{"formula": "tetragonal Ba₅CaMg₄(101) slab", "sg": "P4/mmm, #123", "case": "slab thickness = 12.7 Å", "xc": "HSE06", "computed band gap [eV]": 0.00}
{"formula": "cubic RuRhAlSi(110) slab", "sg": "F4̄3m, #216", "case": "slab thickness = 4.2 Å", "xc": "HSE06", "computed band gap [eV]": 0.00}
{"formula": "orthorhombic Ag₂Al₆As₃PTe₄", "sg": "Fmm2, #42", "xc": "MGGAC", "computed band gap [eV]": 1.44}
{"formula": "cubic V₂MoFe(110) slab", "sg": "Fm3̄m, #225", "case": "slab thickness = 6.2 Å", "xc": "HISS+SOC", "computed band gap [eV]": 0.00}
{"formula": "tetragonal ZrPd₂Ag(110) slab", "sg": "P4/mmm, #123", "case": "slab thickness = 7.3 Å", "xc": "vdW-DF-cx", "computed band gap [eV]": 0.00}
{"formula": "orthorhombic Cu₂GeSeTe₂(010) slab", "sg": "Imm2, #44", "case": "slab thickness = 12.3 Å", "xc": "SCAN+rVV10", "computed band gap [eV]": 0.00}
{"formula": "tetragonal Pt₄Pd₅Ge₄(101) slab", "sg": "I4/m, #87", "case": "slab thickness = 7.4 Å", "xc": "HISS", "computed band gap [eV]": 0.00}
{"formula": "NaCu3ZrTeSeS2", "sg": "Cm", "xc": "evGW@r2SCAN", "computed band gap [eV]": 2.43}
{"formula": "tetragonal Ca₃PClI₂", "sg": "P4/mmm, #123", "xc": "r2SCANh", "computed band gap [eV]": 2.24}
{"formula": "orthorhombic PbSnS₂(100) slab", "sg": "Pmmn, #59", "case": "slab thickness = 4.1 Å", "experimental value": "bulk PbSnS2 (Pnma): optical gap 1.05 eV", "xc": "TASK", "computed band gap [eV]": 2.53}
{"formula": "tetragonal Pr₂Pt₂In", "sg": "P4/mbm, #127", "xc": "HSE06", "computed band gap [eV]": 0.00}
{"formula": "wurtzite copper(I) hydride(112̄0) slab", "case": "slab thickness = 4.2 Å", "xc": "PBEsol", "computed band gap [eV]": 0.82}
{"formula": "monoclinic Al₂Se₅", "sg": "Cc, #9", "xc": "HSE06+D3", "computed band gap [eV]": 2.62}
{"formula": "orthorhombic Ba₂SnTeS₆", "sg": "Pmn2₁, #31", "xc": "HSE06", "computed band gap [eV]": 1.23}
{"formula": "trigonal GaBN₂(112̄0) slab", "sg": "P3m1, #156", "case": "slab thickness = 7.2 Å", "xc": "HSE06", "computed band gap [eV]": 3.32}
{"formula": "Cs4KCuO2S", "sg": "P4/mmm", "xc": "DSH", "computed band gap [eV]": 3.95}
{"formula": "LiYF4", "sg": "I41/a", "case": "(001) surface, 8.0 Å film", "experimental value": "bulk LiYF4 (I41/a): band gap 10.5 eV", "xc": "HSE06", "computed band gap [eV]": 8.95}
{"formula": "tetragonal TaVP₂O₁₀", "sg": "P4mm, #99", "xc": "PBEsol+U", "computed band gap [eV]": 1.52}
{"formula": "orthorhombic Ag₂TlAsS₄(001) slab", "sg": "I222, #23", "case": "slab thickness = 12.1 Å", "xc": "LDA", "computed band gap [eV]": 0.68}
{"formula": "tetragonal AgSnBi(100) slab", "sg": "I4mm, #107", "case": "slab thickness = 8.4 Å", "xc": "HISS", "computed band gap [eV]": 0.00}
{"formula": "NbV3Mo2Al2", "sg": "C2", "xc": "PBEsol", "computed band gap [eV]": 0.00}
{"formula": "monoclinic CdSbI", "sg": "P2₁/m, #11", "case": "atomically thin sheet, 2-layer slab", "xc": "HISS+SOC", "computed band gap [eV]": 1.02}
{"formula": "rhombohedral SrTl₂O₂", "sg": "R3̄m, #166", "case": "atomically thin sheet, 3-layer slab", "xc": "HSE06+D3", "computed band gap [eV]": 2.61}
{"formula": "tetragonal ScGeTaO₆(100) slab", "sg": "P4₂nm, #102", "case": "slab thickness = 7.0 Å", "xc": "HSE06", "computed band gap [eV]": 4.47}
{"formula": "tetragonal Ta₄FeRh", "sg": "P4/mcc, #124", "xc": "HSE06", "computed band gap [eV]": 0.00}
{"formula": "tetragonal Ti₃WCo₂(110) slab", "sg": "P4/mmm, #123", "case": "slab thickness = 8.6 Å", "xc": "r2SCAN+rVV10", "computed band gap [eV]": 0.00}
{"formula": "hexagonal TaSn₂(0001) slab", "sg": "P6₄22, #181", "case": "slab thickness = 12.3 Å", "xc": "HSE06", "computed band gap [eV]": 0.00}
{"formula": "Ti5V3C2N2", "sg": "Cm", "case": "(010) surface, 3.4 Å film", "xc": "r2SCAN+rVV10", "computed band gap [eV]": 0.00}
{"formula": "tetragonal In₂ScAgPd₂", "sg": "I4mm, #107", "xc": "vdW-DF-cx", "computed band gap [eV]": 0.00}
{"formula": "β-SrCN2", "sg": "R-3m", "case": "(11-20) surface, 5.9 Å film", "xc": "SG4", "computed band gap [eV]": 2.16}
{"formula": "hexagonal Hf₄InC₂Sb(112̄0) slab", "sg": "P6̄m2, #187", "case": "slab thickness = 8.3 Å", "xc": "HSE06", "computed band gap [eV]": 0.00}
{"formula": "trigonal Pb₂SnS₂Te", "sg": "P3̄m1, #164", "xc": "HSEsol", "computed band gap [eV]": 0.52}